{"compound": "wurtzite AlN", "space_group": "P63mc", "system": "C on N's site, charge +2, spin 1/2, about Cs symmetry, nucleus: Al with 3 N at 1.85 to 1.88 Å and 1 C at 1.95 Å, 1.95 Å from the atom with the most spin", "method": "DD-PBE0 on HSE06 geometries", "remark": "this charge is never the stable one; the ground state is unsure", "²⁷Al quadrupolar coupling constant [MHz]": 5.19, "spin density integrated over the atom's Voronoi cell [electrons]": 0.006}
{"compound": "alpha-Al₂O₃", "system": "chromium-on-aluminum substitution, charge 0, spin 3/2, about C3 symmetry, nucleus: Al with 6 O at 1.85 to 1.97 Å, 3.49 Å from the atom with the most spin, mean of 3 alike", "method": "r2SCAN on HSE06 geometries", "²⁷Al quadrupolar coupling constant [MHz]": 1.87, "spin density integrated over the atom's Voronoi cell [electrons]": 0.002}